With DFT-r2SCAN, we obtain for hexagonal BiPO4 in P3_121, no. 152 an electronic permittivity of 3.41, a lowest optical vibration at Γ of 68 cm⁻¹ and a highest vibration at Γ, with the longitudinal shift of 1136 cm⁻¹.
With DFT-r2SCAN, we obtain for Rb2ZrF6 in P-3m1, no. 164 an electronic permittivity of 2.16, a lowest optical vibration of 42 cm⁻¹, a highest vibration at Γ, with the longitudinal shift of 582 cm⁻¹, a largest principal refractive index of 1.47 and a largest principal Born charge of Zr of 4.43 e.
Calculations on Ba2SrI6 in Immm, no. 71 with DFT-r2SCAN yield an electronic permittivity of 3.62.
With DFT-HSE06, we obtain for half-Heusler LiCdP in F-43m, no. 216 an electronic permittivity of 8.80, a lowest optical vibration at Γ of 210 cm⁻¹ and a highest vibration at Γ, with the longitudinal shift of 353 cm⁻¹.
With DFT-r2SCAN, we obtain for CaMg(PO4)F in C2/c an electronic permittivity of 2.62, a lowest optical vibration at Γ of 37 cm⁻¹, a highest vibration at Γ, with the longitudinal shift of 1117 cm⁻¹, a lowest polar vibration of 70 cm⁻¹ and a static birefringence of 2.27.
Calculations on Li6ZnO4 in P4_2/nmc, no. 137 with DFT-r2SCAN yield an electronic permittivity of 2.97.
With DFT-r2SCAN, we obtain for NaAl(SO4)2 in R-3, no. 148 an electronic permittivity of 2.43, a lowest optical vibration of -26 cm⁻¹ and a highest vibration at Γ, with the longitudinal shift of 1309 cm⁻¹.
With DFT-HSE06, we obtain for zircon-type HfSiO4 an electronic permittivity of 3.53, a lowest optical vibration at Γ of 151 cm⁻¹ and a highest vibration at Γ, with the longitudinal shift of 1118 cm⁻¹. Experiment gives HfSiO4 (phase not stated) an electronic permittivity of 3.8.
Calculations on K3Cl2F5 in P-3m1, no. 164 with DFT-HSE06 yield an electronic permittivity of 1.95, a lowest optical vibration at Γ of -5 cm⁻¹ and a highest vibration at Γ, with the longitudinal shift of 603 cm⁻¹.
With DFT-r2SCAN, we obtain for LiAgTe in P4/nmm, no. 129 an electronic permittivity of 8.64.
Calculations on RbBiSbF7 in P2_1, no. 4 with DFT-r2SCAN yield an electronic permittivity of 2.53, a lowest optical vibration at Γ of 29 cm⁻¹, a highest vibration at Γ, with the longitudinal shift of 564 cm⁻¹, a lowest polar vibration of 29 cm⁻¹ and a static birefringence of 0.67.
Calculations on Sr3GeNb2O10 in Cmcm with DFT-r2SCAN yield an electronic permittivity of 4.52, a lowest optical vibration of 32 cm⁻¹ and a highest vibration at Γ, with the longitudinal shift of 865 cm⁻¹.